Computed values

At the HSE06-D3(BJ)//r2SCAN+rVV10 level, the etch step (*Ge)SiF3 + F(g) → *Ge• + SiF4(g) (F• breaking the last Si-Ge back bond, from the Si side) on Ge(111) capped by a monolayer of H, one on each topmost Ge (periodic surface cell, 1.25 nm² in area) (remark: not checked against measurements; its electronic state is in doubt) shows a reaction energy ΔE = E(separated products) − E(separated reactants) of -3.44 eV, a final-state energy before desorption, relative to the separated reactants of -3.69 eV and a reaction energy of the product desorption step of 0.24 eV.
According to DFT-r2SCAN, an O atom (bonded to 2 In and 2 Zn; 3.01 Å from the defect) at interstitial H (charge -1; as H on metal; nearest metals Zn at 1.6 Å, Zn at 1.7 Å, Zn at 3.2 Å, Zn at 3.2 Å and Zn at 3.2 Å) in amorphous indium zinc oxide with an atomic In:Zn ratio of 1:2 (remark: such values missed their lab check; a learned potential made the glass; usually not the lowest form at this charge) has a ¹⁷O quadrupolar coupling constant C_Q of -1.98 MHz and an electric-field-gradient (EFG) asymmetry η of 0.49.